{"compound": "amorphous InGaZnO4 (cooled at 270 K/ps)", "system": "H atom (neighbours Ga at 1.59 Å (which has 4 O), Ga at 1.74 Å (3 O); nearest O at 2.39 and 2.49 Å) at an O vacancy holding one H (charge 0; as H on metal; the missing O was bonded to 1 In and 2 Ga; nearest metals Ga at 1.7 Å, Ga at 1.7 Å, Zn at 2.9 Å, In at 3.4 Å and Zn at 3.5 Å)", "method": "r²SCAN", "remark": "a learned potential made the glass; this form is never the stable one in HSE06", "s-projected atomic spin population (PAW sphere) [electrons]": 0.001}
{"compound": "amorphous 1:4:1 indium-gallium-zinc oxide", "system": "Zn atom (neighbours O at 1.92, 1.98 and 2.03 Å; nearest metal Ga at 2.62 Å; 2.28 Å from the defect) at an O vacancy holding one H (charge 0; as H on metal; the missing O was bonded to 1 In, 1 Ga and 1 Zn; nearest metals Zn at 2.3 Å, Ga at 2.4 Å, In at 2.6 Å, Ga at 2.9 Å and Zn at 3.1 Å)", "method": "r²SCAN", "remark": "a learned potential made the glass; this form is never the stable one in HSE06", "s-projected atomic spin population (PAW sphere) [electrons]": 0.045, "atomic p spin population (PAW sphere) [electrons]": 0.047, "local d spin magnetization in the PAW sphere [electrons]": 0.012}
{"compound": "amorphous ternary oxide containing indium and gallium in a mole ratio of 1 to 2", "system": "In atom (neighbours O at 2.10, 2.12, 2.15 and 2.34 Å; H at 1.83 Å; nearest metal Ga at 3.02 Å; 1.83 Å from the defect) at an O vacancy with one H 2.4 Å away (charge 0; as H on metal; the missing O was bonded to 2 In and 1 Ga; the metals nearest to the vacant site are Ga at 1.7 Å, In at 2.0 Å, In at 2.6 Å, In at 3.1 Å and Ga at 3.5 Å)", "method": "r²SCAN", "remark": "a learned potential made the glass; this form is never the stable one in HSE06", "s-projected atomic spin population (PAW sphere) [electrons]": 0.002, "atomic p spin population (PAW sphere) [electrons]": 0.004, "local d spin magnetization in the PAW sphere [electrons]": 0.004}